DFT results

hydroxylated β-Ga2O3(010), with 5.8 terminal OH and 5.8 bridging OH per nm², reaction OH* + CF3COOH → O2CCF3* + H2O (surface group's replacement), 1.37 nm² cell
functional: rev-vdW-DF2//r²SCAN+rVV10
remark: not checked against measurements; no saddle was found; the barrier from the intact adsorbed state is unknown
overall reaction barrier, maximum energy rise from any state to a subsequent state, including product desorption: 0.78 eV

Si(100)-(2×1) slab fully H-capped at the dimers, one H per dimer atom, etch step (*Si)2(*SiH)SiH + F(g) → (*Si)2(*SiH)Si• + HF(g) (F• taking H), surface unit cell of 1.18 nm²
functional: RPBE//r²SCAN+rVV10
remark: r2SCAN+rVV10 missed its lab check on barriers; no saddle was found; semilocal DFT tends to lower or remove radicals' barriers
overall activation energy with desorption included, taken as the largest climb from any state to a later one: 0.00 eV

hydroxylated (001) surface of monoclinic ZrO$_{2}$, bearing 7.5 bridging OH groups per square nanometre, reaction O-H* + Ti(OiPr)4 → O-Ti(OiPr)3* + iPrOH (first ligand exchange), surface cell area 1.07 nm²
functional: rev-vdW-DF2//r²SCAN+rVV10
remark: r2SCAN+rVV10 missed its lab check on barriers
overall reaction barrier, maximum energy rise from any state to a subsequent state, including product desorption: 1.13 eV

B out-diffusion at the Al-terminated θ-CuAl$_{2}$(001) surface, 1.4 B atoms/nm², from the lowest-energy site at a depth of 2.15–4.3 Å to the lowest-energy site within 2.15 Å below the surface
functional: BEEF-vdW on rescaled rev-vdW-DF2 geometries
remark: not checked against measurements
overall energy barrier without zero-point correction: 0.56 eV

Al(111) whose terrace holds 0.9 I atoms per nm², etch step *AlI + *I → AlI2(g) (the Al is an adatom, and takes I from the terrace), surface unit cell of 1.10 nm²
functional: RPBE//r²SCAN+rVV10
remark: not checked against measurements; the open-shell product is less sure; the saddle may be that of another motion
overall activation energy with desorption included, taken as the largest climb from any state to a later one: 1.63 eV

amorphous SiO2 with 4.1 OH per nm², etch step (*O)2SiF2 + HF(g) + H2O(g) → (*O)SiF3 + *OH + H2O(g) (HF breaking the Si-O back bond, with H2O as the proton's relay), at a site where one Si atom starts bonded to F at 1.58, F at 1.58, O at 1.59, O at 1.61 Å, 1.45 nm² cell
functional: ωB97M-V//r²SCAN+rVV10 with a CCSD(T) cluster correction
remark: r2SCAN+rVV10 missed its lab check on barriers; a better way to the gas may need less; one patch of a glass that a learned potential made; one site of one small amorphous model; the reference surface relaxed to a lower form; the surface is metastable, as it has a lower form
overall activation energy with desorption included, taken as the largest climb from any state to a later one: 0.82 eV

outward diffusion of H at the Pt(111) surface, the most weakly bound atom of an adsorbed layer of 14.8 H atoms/nm² (7 per cell), with the others left on the surface, from its most stable site 2.15 to 4.3 Å deep to that up to 2.15 Å deep
functional: rev-vdW-DF2
remark: not checked against measurements
overall energy barrier without zero-point correction: 0.07 eV
ZPE correction to E$_{a}$: -0.01 eV
kinetic prefactor (300 °C): 9.5e+12 s⁻¹

chlorine-covered rutile TiO$_{2}$(110) with 2.6 on-top and 2.6 bridge-site Cl atoms per nm², etch step *TiCl + *O + HF(g) + HF(g) → *TiCl-F + *O-H + HF(g) (HF splitting its H-F bond over TiCl and O, with a second HF as the proton's relay), surface unit cell of 1.15 nm²
functional: RPBE//r²SCAN+rVV10
remark: not checked against measurements; includes the strain of a crowded layer; no saddle was found; other bonds change too; sensitive to the slab's thickness; the barrier from the intact adsorbed state is unknown
overall activation energy with desorption included, taken as the largest climb from any state to a later one: 0.29 eV